1. RbSb (space group P2_12_12_1, orthorhombic): HSE06 calculated minimum direct band gap 1.09 eV [measured: band gap = 0.88 eV]